Simulation summary

Al2In3SbSe6 in C2/m, no. 12
functional: r²SCAN
remark: without LO-TO splitting
highest phonon wavenumber at q = 0 (without LO–TO splitting): 286 1/cm

PtYLiSi in F-43m, no. 216
functional: MS2
electron band mass: 0.49 m0

NiYLiSi in F-43m, no. 216
functional: LDA
electron band mass: 0.75 m0

Cs2SbOF5 in I4mm, no. 107
functional: r²SCAN
remark: without LO-TO splitting
highest phonon wavenumber at q = 0 (without LO–TO splitting): 794 1/cm

CsAlSe3 in Cc, +0.8% biaxial strain in the (001) plane
functional: HSE06
remark: doubtful: two programs disagree under PBEsol
lattice constant a: 8.430 Å
c lattice constant: 6.809 Å
minimum first-shell distance around Cs: 3.738 Å
longest Cs–X distance (X = first-shell neighbor): 4.114 Å

Hg3Pt2Sr in P6/mmm, no. 191, [0001], [11-20] shear strain component = +3.38%
functional: HSE06
frequency of the lowest Γ-point optical mode (negative values denote imaginary frequencies): 28.40 1/cm

InGa3AlSb5 in R3m
functional: r²SCAN+SOC
formation enthalpy: -0.22 eV per atom

ZnCd3S2Se2 in R3m, no. 160
functional: Stillinger-Weber (force field)
V/N: 25.0 Å^3/atom

Ag2BaTe2 in P-3m1, no. 164
functional: r²SCAN
formation enthalpy: -0.90 eV per atom

SnPdRh2 in I4/mmm, no. 139
functional: OFR2
D(E) averaged from about 0.2 eV below to about 0.2 eV above EF: 1.321 states/eV per atom
average Fermi velocity: 2.553 10⁵ m/s

CrYF6 in R-3, no. 148
functional: WC
calculated E_gap: 2.17 eV

Hg3K3Rb3Te2Se in Imm2, no. 44, pressurized to 2 GPa
functional: r²SCAN+SOC
calculated min. direct gap: 1.958 eV

In5P2As3 in Cm, no. 8, pressurized to 1.5 GPa
functional: r²SCAN
V/N: 26.7 Å^3/atom

NaKCsSb in P-3m1, no. 164, -3% [11-20] uniaxial strain
functional: HSE06
calculated min. direct gap: 0.927 eV
strain energy: 2.972 meV/atom
uniaxial tensile stress (negative in compression): -0.764 GPa

In3Al2P5 in I-4m2, +2% biaxial strain in the (001) plane
functional: r²SCAN+D4
static dielectric constant: 11.4

Zn3Mg2S3Te2 in R3m, no. 160
functional: HSE06
remark: doubtful: it includes the strain energy of another functional's geometry
formation enthalpy: -0.95 eV per atom